Calculated properties

Calculations on a Zn atom (bonded to 3 O; to 4 O without the defect; 1.71 Å from the defect) at an O vacancy with one H 2.7 Å away (charge -1; as H on metal; the missing O was bonded to 4 Zn; the metals nearest to the vacant site are Zn at 1.6 Å, Zn at 1.7 Å, Zn at 1.7 Å, Zn at 2.8 Å and Zn at 3.1 Å) in a-In-Zn-O (cation ratio In:Zn = 1:5) with DFT (r2SCAN) (remark: not checked against measurements; a learned potential made the glass; metals trap two of the electrons, and in HSE06 such forms are almost never as stable as charge +1; without the cell's charged background, about 0.2 eV higher per unit of positive charge; with the core hole its sign may differ) yield an initial-state Zn 1s core-level shift (CLS) from the mean Zn binding energy in the defect-free film of 0.89 eV and an initial-state chemical shift of the Zn 1s XPS binding energy from the same atom's defect-free value of 0.77 eV.
With DFT (r2SCAN), we obtain for a Zn atom (bonded to 4 O; to 5 O without the defect; 3.43 Å from the defect) at an O vacancy (charge +2; the missing O was bonded to 1 Ga and 3 Zn; nearest metals Zn at 2.2 Å, Ga at 2.3 Å, Zn at 2.5 Å, Zn at 2.6 Å and Ga at 3.1 Å) in In-Ga-Zn oxide (amorphous, 1:3:6 metal atomic ratio) (remark: not checked against measurements; a learned potential made the glass; includes a lasting rearrangement of the glass; without the cell's charged background, about 0.2 eV higher per unit of positive charge; with the core hole its sign may differ) an initial-state Zn 1s core-level shift (CLS) from the mean Zn binding energy in the defect-free film of 0.25 eV and an initial-state chemical shift of the Zn 1s XPS binding energy from the same atom's defect-free value of 0.08 eV.
With DFT (r2SCAN), we obtain for a Zn atom (bonded to 4 O; 3.22 Å from the defect) at an O vacancy with two H 4.1 and 4.2 Å away (charge 0; as two H on metals; the missing O was bonded to 4 In; the metals nearest to the vacant site are In at 2.3 Å, In at 2.6 Å, In at 2.6 Å, In at 2.8 Å and Zn at 3.0 Å) in a-In-Zn-O (cation ratio In:Zn = 1:2) (remark: not checked against measurements; a learned potential made the glass; with the core hole its sign may differ) an initial-state Zn 1s core-level shift (CLS) from the mean Zn binding energy in the defect-free film of 0.50 eV and an initial-state chemical shift of the Zn 1s XPS binding energy from the same atom's defect-free value of -0.13 eV.
With DFT (r2SCAN), we obtain for a Zn atom (bonded to 4 O; 3.44 Å from the defect) at an O vacancy with one H 3.8 Å away (charge -1; as H on metal; the missing O was bonded to 1 In, 1 Ga and 2 Zn; the metals nearest to the vacant site are Zn at 1.6 Å, In at 1.6 Å, Zn at 2.1 Å, Zn at 2.4 Å and Ga at 2.9 Å) in amorphous In-Ga-Zn oxide (In:Ga:Zn = 1:1:4) (remark: not checked against measurements; a learned potential made the glass; it may ionize in a larger cell; metals trap two of the electrons, and in HSE06 such forms are almost never as stable as charge +1; without the cell's charged background, about 0.2 eV higher per unit of positive charge; with the core hole its sign may differ) an initial-state Zn 1s core-level shift (CLS) from the mean Zn binding energy in the defect-free film of 0.31 eV and an initial-state chemical shift of the Zn 1s XPS binding energy from the same atom's defect-free value of 0.20 eV.
Calculations on a Zn atom (bonded to 4 O; 3.46 Å from the defect) at an O vacancy (charge 0; the missing O was bonded to 1 In and 2 Ga; nearest metals In at 1.3 Å, Ga at 1.8 Å, Ga at 2.4 Å, In at 3.3 Å and Zn at 3.5 Å) in In-Ga-Zn oxide (amorphous, 2:3:1 metal atomic ratio) with DFT (r2SCAN) (remark: not checked against measurements; a learned potential made the glass; with the core hole its sign may differ) yield an initial-state Zn 1s core-level shift (CLS) from the mean Zn binding energy in the defect-free film of 0.24 eV and an initial-state chemical shift of the Zn 1s XPS binding energy from the same atom's defect-free value of 0.01 eV.
With DFT (r2SCAN), we obtain for a Zn atom (bonded to 4 O; 3.96 Å from the defect) at an O vacancy with one H 2.9 Å away (charge -1; as H on metal; the missing O was bonded to 3 In; the metals nearest to the vacant site are In at 1.9 Å, In at 1.9 Å, In at 2.0 Å, Zn at 2.9 Å and Ga at 3.5 Å) in a-InGaZnO4 (cooling rate 3 K/ps) (remark: not checked against measurements; a learned potential made the glass; metals trap two of the electrons, and in HSE06 such forms are almost never as stable as charge +1; includes a lasting rearrangement of the glass; without the cell's charged background, about 0.2 eV higher per unit of positive charge; with the core hole its sign may differ) an initial-state Zn 1s core-level shift (CLS) from the mean Zn binding energy in the defect-free film of -0.15 eV and an initial-state chemical shift of the Zn 1s XPS binding energy from the same atom's defect-free value of 0.13 eV.
With DFT (r2SCAN), we obtain for a Zn atom (bonded to 4 O; 3.75 Å from the defect) at an O vacancy (charge +2; the missing O was bonded to 2 In and 2 Zn; nearest metals In at 2.4 Å, In at 2.4 Å, Zn at 2.6 Å, Zn at 3.4 Å and Zn at 3.5 Å) in In-Ga-Zn oxide (amorphous, 2:1:3 metal atomic ratio) (remark: not checked against measurements; a learned potential made the glass; without the cell's charged background, about 0.2 eV higher per unit of positive charge; with the core hole its sign may differ) an initial-state Zn 1s core-level shift (CLS) from the mean Zn binding energy in the defect-free film of -0.08 eV and an initial-state chemical shift of the Zn 1s XPS binding energy from the same atom's defect-free value of 0.29 eV.
Calculations on a Zn atom (bonded to 4 O; 3.08 Å from the defect) at interstitial H (charge -1; as a hydroxyl; nearest metals Ga at 2.3 Å, Ga at 2.4 Å, Ga at 2.6 Å, Ga at 2.7 Å and Zn at 3.1 Å) in a-Ga-Zn-O (cation ratio Ga:Zn = 5:1) with DFT (r2SCAN) (remark: not checked against measurements; a learned potential made the glass; metals trap two of the electrons; without the cell's charged background, about 0.2 eV higher per unit of positive charge; with the core hole its sign may differ) yield an initial-state Zn 1s core-level shift (CLS) from the mean Zn binding energy in the defect-free film of -0.30 eV and an initial-state chemical shift of the Zn 1s XPS binding energy from the same atom's defect-free value of 0.19 eV.
Calculations on a Zn atom (bonded to 4 O; 3.91 Å from the defect) at an O vacancy (charge 0; the missing O was bonded to 2 Ga and 1 Zn; nearest metals Zn at 1.6 Å, Ga at 1.7 Å, Ga at 2.4 Å, Ga at 3.1 Å and Ga at 3.2 Å) in a-Ga-Zn-O (cation ratio Ga:Zn = 2:1) with DFT (r2SCAN) (remark: not checked against measurements; a learned potential made the glass; with the core hole its sign may differ) yield an initial-state Zn 1s core-level shift (CLS) from the mean Zn binding energy in the defect-free film of 0.34 eV and an initial-state chemical shift of the Zn 1s XPS binding energy from the same atom's defect-free value of 0.19 eV.
Calculations on a Zn atom (bonded to 4 O; 2.72 Å from the defect) at interstitial H (charge +1; as a hydroxyl; nearest metals Zn at 2.5 Å, In at 2.7 Å, Zn at 2.7 Å, In at 2.8 Å and In at 3.5 Å) in amorphous In-Ga-Zn oxide (In:Ga:Zn = 2:1:2) with DFT (r2SCAN) (remark: not checked against measurements; a learned potential made the glass; includes a lasting rearrangement of the glass; without the cell's charged background, about 0.2 eV higher per unit of positive charge; with the core hole its sign may differ) yield an initial-state Zn 1s core-level shift (CLS) from the mean Zn binding energy in the defect-free film of 0.12 eV and an initial-state chemical shift of the Zn 1s XPS binding energy from the same atom's defect-free value of -0.05 eV.
With DFT (r2SCAN), we obtain for a Zn atom (neighbours O at 1.94, 1.97, 2.01 and 2.03 Å; nearest metal Zn at 2.81 Å) in a-Ga-Zn-O (cation ratio Ga:Zn = 1:5) (defect-free, melt-quenched sample 5) (remark: not checked against measurements; a learned potential made the glass) an initial-state Zn 1s core-level shift (CLS) from the mean Zn binding energy in the defect-free film of 0.16 eV.
With DFT (r2SCAN), we obtain for a Zn atom (bonded to 3 O; to 4 O without the defect; 3.94 Å from the defect) at an O vacancy (charge +2; the missing O was bonded to 3 Zn; nearest metals Zn at 2.1 Å, Zn at 2.7 Å, Zn at 2.7 Å, Ga at 3.2 Å and Zn at 3.3 Å) in amorphous Ga-Zn oxide (Ga:Zn = 1:2) (remark: not checked against measurements; a learned potential made the glass; includes a lasting rearrangement of the glass; without the cell's charged background, about 0.2 eV higher per unit of positive charge; with the core hole its sign may differ) an initial-state Zn 1s core-level shift (CLS) from the mean Zn binding energy in the defect-free film of 1.13 eV and an initial-state chemical shift of the Zn 1s XPS binding energy from the same atom's defect-free value of 1.00 eV.
With DFT (r2SCAN), we obtain for a Zn atom (bonded to 4 O; 3.31 Å from the defect) at an O vacancy holding one H (charge -1; as H on metal; the missing O was bonded to 4 In; nearest metals In at 1.7 Å, In at 1.8 Å, In at 2.2 Å, In at 2.4 Å and Zn at 3.2 Å) in In-Ga-Zn oxide (amorphous, 5:1:3 metal atomic ratio) (remark: not checked against measurements; a learned potential made the glass; it may ionize in a larger cell; metals trap two of the electrons, and in HSE06 such forms are almost never as stable as charge +1; without the cell's charged background, about 0.2 eV higher per unit of positive charge; with the core hole its sign may differ) an initial-state Zn 1s core-level shift (CLS) from the mean Zn binding energy in the defect-free film of -0.07 eV and an initial-state chemical shift of the Zn 1s XPS binding energy from the same atom's defect-free value of 0.06 eV.
Calculations on a Zn atom (bonded to 5 O; 3.22 Å from the defect) at an O vacancy holding one H (charge +1; as H on metal; the missing O was bonded to 2 Ga and 1 Zn; nearest metals Ga at 1.8 Å, Zn at 2.2 Å, Ga at 2.9 Å, Zn at 3.1 Å and Zn at 3.2 Å) in In-Ga-Zn oxide (amorphous, 1:1:2 metal atomic ratio) with DFT (r2SCAN) (remark: not checked against measurements; a learned potential made the glass; includes a lasting rearrangement of the glass; without the cell's charged background, about 0.2 eV higher per unit of positive charge; with the core hole its sign may differ) yield an initial-state Zn 1s core-level shift (CLS) from the mean Zn binding energy in the defect-free film of 0.00 eV and an initial-state chemical shift of the Zn 1s XPS binding energy from the same atom's defect-free value of 0.34 eV.
With DFT (r2SCAN), we obtain for a Zn atom (neighbours O at 1.95, 1.97 and 2.04 Å; H at 1.61 Å; nearest metal Zn at 2.80 Å; 1.61 Å from the defect) at an O vacancy holding two H (charge 0; as two H on metals; the missing O was bonded to 1 In and 2 Zn; nearest metals Zn at 1.9 Å, In at 2.1 Å, Zn at 2.1 Å, Zn at 2.8 Å and Zn at 3.0 Å) in In-Ga-Zn oxide (amorphous, 5:1:6 metal atomic ratio) (remark: not checked against measurements; a learned potential made the glass; includes a lasting rearrangement of the glass; with the core hole its sign may differ) an initial-state Zn 1s core-level shift (CLS) from the mean Zn binding energy in the defect-free film of 0.48 eV and an initial-state chemical shift of the Zn 1s XPS binding energy from the same atom's defect-free value of 0.71 eV.
Calculations on a Zn atom (bonded to 4 O; 3.17 Å from the defect) at an O vacancy (charge 0; the missing O was bonded to 1 Ga and 3 Zn; nearest metals Zn at 1.2 Å, Ga at 1.4 Å, Zn at 3.0 Å, Zn at 3.2 Å and Ga at 3.2 Å) in amorphous In-Ga-Zn oxide (In:Ga:Zn = 1:3:2) with DFT (r2SCAN) (remark: not checked against measurements; a learned potential made the glass; includes a lasting rearrangement of the glass; with the core hole its sign may differ) yield an initial-state Zn 1s core-level shift (CLS) from the mean Zn binding energy in the defect-free film of 0.26 eV and an initial-state chemical shift of the Zn 1s XPS binding energy from the same atom's defect-free value of 0.28 eV.